With r2SCAN meta-GGA, we obtain for Si substituting for Ni at the coincidence interface of Si-terminated NiSi2(111) with O-terminated α-quartz SiO2(0001) (one antisite atom per 0.88 nm², matched at 7:4 surface cells, rotated by 19.1°, SiO2 strained by 2.4% and 2.4%) (remark: not checked against measurements; an idealized interface, with no sites tried inside the SiO2; the partner has distorted) a solute binding energy at the most stable site relative to a substitutional site in bulk NiSi2, negative if bound of -1.06 eV. With r2SCAN meta-GGA, we obtain for Mg at a Ni site of the [001] Σ5 (310) symmetric tilt grain boundary in C1 (CaF2-type) NiSi2 (substituting on the most compressed Ni site, one solute atom per 0.92 nm²) (remark: not checked against measurements) a segregation energy relative to a substitutional site in bulk NiSi2 (negative = favorable segregation) of -0.24 eV.